Calculated properties

With r2SCAN+rVV10 + harmonic transition-state theory on rescaled r2SCAN geometries and vibrations, we obtain for Clᵢ diffusion in TaN (tantalum(III) nitride) in P6̄m2 (ground state Cl_N with the N atom pushed out, slow direction lying in (001)) (remark: not checked against measurements; the small cell strains the interstitial, raising its energy; the small cell strains the saddle, raising its energy; a lower path may have been missed; most of the impurity would be trapped at vacancies, so a measured diffusivity would be lower; reaching this path from the most stable site may cost more) a base-10 logarithm of the diffusivity D (m²/s) at 100 °C of -68.5, a base-10 logarithm of the diffusivity D (m²/s) at 400 °C of -40.9, a base-10 logarithm of the diffusivity D (m²/s) at 800 °C of -28.1, an apparent activation energy of the diffusion coefficient at 400 °C of 4.58 eV and a log₁₀ of the diffusivity prefactor in m²/s at 400 °C of -6.6.

Calculations on the reaction TiF4* → TiF3* + F* on Si-terminated C54-TiSi2(111) precovered with 10.3 Cl per nm² (1.36 nm² cell) with RPBE//rev-vdW-DF2 (remark: the surface itself rearranges; the layer rearranges into a lower form than its reference; counts from the reactant's rearranged layer; the top may be too high, as its layer is in a higher form than the reactant's; may include a further rebuilding of the surface; a lower path, on which other bonds change too, may exist; only an estimate, as no saddle converged; the reactant is unbound in this method, so this means little) yield a reaction barrier measured from the adsorbed reactant of 3.61 eV.

With HSE06 on r2SCAN geometries, we obtain for an H atom (neighbours Zn at 1.83 Å (which has 4 O), In at 1.89 Å (5 O), In at 2.28 Å (5 O); nearest O at 2.41 and 2.48 Å) at interstitial H (charge -1; as H on metal; nearest metals Zn at 1.8 Å, In at 1.9 Å, In at 2.3 Å, Zn at 2.8 Å and Zn at 3.2 Å) in amorphous In-Zn oxide (In:Zn = 1:2) (remark: such values missed their lab check, which had only other elements; a learned potential made the glass; usually not the lowest form at this charge; includes a lasting rearrangement of the glass) a C_Q(²H) of -0.037 MHz and an EFG asymmetry parameter η of 0.26.

With harmonic transition-state theory on RPBE//rev-vdW-DF2, we obtain for the reaction Pt(CH3)2(CO)2* → Pt(CH3)(CO)2* + CH3* on Si-terminated PtSi(011) (axes b < a < c) precovered with 3.8 N(CH3)2 per nm² (1.58 nm² cell) (remark: may be too fast, as any rise to the separated fragments isn't counted; the reactant is unbound in this method, so this means little) a log10(k_f/s⁻¹) at 200 °C of 8.1, a log10(k_f/s⁻¹) at 300 °C of 9.0 and a log10(k_f/s⁻¹) at 400 °C of 9.6.

With HISS, we obtain for the C-for-O substitution with H introduced near the bixbyite In₂O₃(001)/amorphous Al₂O₃ heterointerface (2.5 Å past interface 1 into the bixbyite In₂O₃) (remark: one site in one model; the defect moves or rebonds away from this site; an unsure charge correction; the passivant doesn't stay bonded at the defect; includes a wider rearrangement of the stack; its depth differs with its charge; not checked against measurements) a H binding energy E_b (vs. free atom, E_F at the bixbyite In₂O₃ VBM, positive = bound) of 6.64 eV and a binding energy relative to an isolated H atom with the Fermi level at midgap of bixbyite In₂O₃ (positive = bound) of 4.86 eV.

With r²SCAN, we obtain for an O atom (bonded to 3 Ga; 2.51 Å from the defect) at interstitial H (charge -1; as a hydroxyl; nearest metals Ga at 2.5 Å, Zn at 2.6 Å, Ga at 2.7 Å, Zn at 2.8 Å and Ga at 3.0 Å) in amorphous Ga-Zn oxide (Ga:Zn = 5:1) (remark: such values missed their lab check; a learned potential made the glass; metals trap two of the electrons) a C_Q (e²qQ/h) of ¹⁷O of 6.28 MHz and an EFG asymmetry parameter η of 0.36.

With HSE06 on r2SCAN geometries, we obtain for a Ga atom (bonded to 5 O; 3.10 Å from the defect) at interstitial H (charge -1; as H on metal; nearest metals Ga at 1.5 Å, Ga at 2.7 Å, Ga at 2.8 Å, Ga at 2.9 Å and Ga at 3.1 Å) in amorphous In-Ga oxide (In:Ga = 1:5) (remark: such values missed their lab check; a learned potential made the glass; usually not the lowest form at this charge; the sign means little, as η is near 1) a ⁷¹Ga quadrupole coupling constant (C_Q) of 18.8 MHz.

Calculations on La substituting for Al (LaAl) in alpha-aluminum(III) oxide (lowest-energy configuration for each charge state) with r²SCAN (remark: not checked against measurements) yield a lowest eigenvalue of the elastic dipole tensor in charge state 0 (positive for lattice expansion) of 18.4 eV, a P_2 (q = 0), elastic dipole tensor eigenvalue with P_1 ≤ P_2 ≤ P_3 (positive for expansion) of 35.2 eV and a largest eigenvalue of the defect force-dipole tensor at charge 0 (positive when the defect expands the lattice) of 35.2 eV.